Relaxed structures from a DFT study of N on O's site next to Zn on Al's site in Al2O3 (R-3c)

They can include metastable forms and reference structures, such as a clean host or a free molecule. Learned potentials proposed many of the starting structures, and made any amorphous part.

A periodic cell (Al75NO113Zn, charge -2), relaxed in r2SCAN:
190
Lattice="4.7594 10.9914 -4.332 7.1392 -9.6175 -4.332 -11.8986 -1.3739 -4.332" pbc="T T T"
O -0.733 -1.48 -11.907
O 1.651 0.11 -11.909
O -0.927 1.382 -11.911
Al -0.001 0.006 -11.071
Al 0.004 -2.745 -10.588
Al -2.377 1.377 -10.59
Al 2.379 1.374 -10.597
O 3.101 -2.857 -9.754
O 5.486 -1.259 -9.752
O -1.458 -0.001 -9.753
O 3.302 -0.002 -9.758
O 0.727 1.262 -9.757
O 5.491 1.264 -9.754
O -1.654 2.865 -9.753
O 3.108 2.86 -9.759
O -1.659 -5.382 -9.742
O -3.844 -4.098 -9.722
O 0.919 -4.125 -9.747
O -1.645 -2.853 -9.744
O -4.021 -1.259 -9.75
O 0.728 -1.263 -9.75
O -4.021 1.266 -9.746
O -3.837 4.123 -9.748
O 0.918 4.122 -9.75
O -1.656 5.391 -9.744
Al -4.768 -5.48 -8.891
Al -0.01 -5.503 -8.914
Al -2.375 -1.37 -8.901
Al 2.378 -1.367 -8.902
Al 7.134 -1.376 -8.899
Al -4.759 2.746 -8.904
Al 0.001 2.747 -8.901
Al 4.753 2.744 -8.909
Al -2.384 6.874 -8.904
Al -4.758 -8.229 -8.441
Al -2.379 -4.127 -8.423
Al 2.372 -4.121 -8.424
Al -4.765 -0.01 -8.417
Al 0.011 0.009 -8.414
Al 4.75 0.005 -8.418
Al 9.516 0.006 -8.42
Al -2.38 4.124 -8.424
Al 2.379 4.11 -8.415
Al -4.77 8.248 -8.425
O -0.92 -9.623 -7.578
O -3.108 -8.355 -7.579
O -5.5 -6.755 -7.562
O -0.727 -6.758 -7.579
O -3.302 -5.483 -7.561
O 1.456 -5.496 -7.582
O -5.494 -4.235 -7.573
O -0.727 -4.233 -7.583
O 4.009 -4.226 -7.578
O -3.093 -2.639 -7.574
O 1.644 -2.643 -7.585
O 6.408 -2.631 -7.581
O -5.629 -1.408 -7.582
O -0.918 -1.371 -7.582
O 3.843 -1.395 -7.61
O 8.593 -1.348 -7.57
O -3.107 -0.113 -7.581
O 1.66 -0.12 -7.598
O 6.406 -0.108 -7.582
O -5.464 1.493 -7.576
O -0.759 1.492 -7.62
O 4.038 1.488 -7.606
O 8.788 1.491 -7.581
O 1.447 2.747 -7.601
O 6.229 2.747 -7.589
O -3.296 2.754 -7.58
O -5.479 4.018 -7.587
O -0.74 4.018 -7.592
O 4.054 4.032 -7.63
O 8.786 4.015 -7.582
O -7.857 5.621 -7.576
O -3.113 5.61 -7.584
O 1.65 5.608 -7.589
O -5.677 6.87 -7.572
O -0.928 6.87 -7.584
O -3.113 8.133 -7.585
Al -7.142 -6.868 -6.738
Al -2.382 -6.869 -6.74
Al 2.379 -6.868 -6.742
Al -4.744 -2.757 -6.739
Al 0.001 -2.748 -6.735
Al 4.757 -2.745 -6.743
Al 9.522 -2.727 -6.736
Al -7.134 1.391 -6.742
Al -2.374 1.374 -6.74
Al 7.14 1.375 -6.735
Al -4.76 5.496 -6.74
Al -0.005 5.494 -6.735
Al 4.752 5.49 -6.74
Al -2.381 9.618 -6.738
Al 2.383 1.379 -6.635
Al 2.378 -9.615 -6.255
Al -4.764 -5.501 -6.252
Al -0.002 -5.499 -6.26
Al 4.762 -5.491 -6.259
Al -7.112 -1.363 -6.263
Al -2.374 -1.373 -6.251
Al 2.379 -1.368 -6.263
Al -9.568 2.739 -6.29
Al -4.752 2.749 -6.258
Al 0.004 2.75 -6.257
Al 4.768 2.751 -6.277
Al -2.384 6.872 -6.254
Al 7.133 6.862 -6.259
Al 7.133 -1.369 -6.249
Al 2.376 6.853 -6.242
O 3.148 0.067 -5.482
O 0.845 1.335 -5.528
O 3.148 2.702 -5.54
O 0.707 4.271 -5.457
O 3.112 -8.133 -5.414
O 0.927 -6.874 -5.425
O 5.671 -6.867 -5.417
O -1.653 -5.606 -5.421
O 3.108 -5.607 -5.416
O -8.792 -4.017 -5.415
O -4.033 -4.014 -5.412
O 0.726 -4.021 -5.415
O 5.479 -4.001 -5.409
O -1.463 -2.759 -5.419
O 3.294 -2.754 -5.418
O -6.215 -2.749 -5.41
O -8.791 -1.485 -5.424
O -4.02 -1.491 -5.404
O 0.72 -1.504 -5.422
O 5.485 -1.481 -5.413
O -6.382 0.108 -5.384
O -1.657 0.107 -5.416
O -8.568 1.378 -5.393
O -3.834 1.374 -5.413
O 5.701 1.377 -5.424
O -6.39 2.64 -5.405
O -1.658 2.644 -5.418
O -4.03 4.237 -5.416
O 5.51 4.238 -5.434
O -1.474 5.508 -5.417
O 3.304 5.489 -5.416
O 0.717 6.777 -5.427
O 5.488 6.758 -5.414
O 3.097 8.346 -5.402
O 0.915 9.619 -5.413
O 7.842 -5.573 -5.343
Al 4.765 -8.24 -4.576
Al -2.38 -4.129 -4.567
Al 2.375 -4.123 -4.574
Al -9.523 0.01 -4.594
Al -4.749 -0.001 -4.566
Al 0.032 0.021 -4.583
Al 4.722 0.026 -4.582
Al 2.369 4.035 -4.566
Al -2.378 4.132 -4.57
Al 4.752 8.236 -4.564
Al 2.379 -6.871 -4.095
Al -4.762 -2.751 -4.088
Al -0.009 -2.74 -4.085
Al 4.754 -2.736 -4.095
Al -7.137 1.366 -4.095
Al -2.374 1.37 -4.092
Al 0.027 5.485 -4.08
Al 4.751 5.492 -4.096
Zn 2.355 1.41 -3.817
O 1.652 -5.391 -3.251
O -3.118 2.856 -3.253
O 1.65 5.496 -3.251
O -0.924 -4.124 -3.249
O 3.837 -4.121 -3.249
O -3.119 -2.869 -3.246
O 1.646 -2.885 -3.245
O -5.487 -1.269 -3.242
O -0.782 -1.297 -3.248
O 4.028 -1.269 -3.245
O 1.36 -0.153 -3.219
O -3.31 -0.001 -3.245
O -0.753 1.241 -3.244
O 4.206 1.238 -3.215
O -5.487 1.264 -3.24
N 1.597 3 -3.236
O 3.898 4.148 -3.242
O -0.97 4.154 -3.244
Al 0.012 2.757 -2.45
Al -2.395 -1.386 -2.406
Al 2.376 -1.394 -2.407
Al -0.008 -0.02 -1.929
O 0.912 -1.395 -1.051
O -1.66 -0.119 -1.076
O 0.71 1.465 -1.057
